Simulation summary

| Compound | System | Functional | Remark | Impurity segregation energy with respect to the substitutional position in bulk Rh (negative = attractive) [eV] |
|---|---|---|---|---|
| Sc at the Σ11 (113)[1-10] symmetric tilt grain boundary in fcc Rh | substituting on the most compressed Rh site, one solute atom per 0.84 nm² | r²SCAN | this method missed its lab check | 0.02 |